DFT results

| compound | symmetry | theory | V/N [Å³/atom] |
|---|---|---|---|
| MoPo2Se2 | #187 | r2SCAN+rVV10 | 27.8 |
| BaPt6B4 | #164 | r2SCAN | 16.0 |
| RbBa4B3N6 | Im-3m | r2SCAN | 19.3 |
| ScAlNb2N4 | #164 | r2SCAN+rVV10 | 10.1 |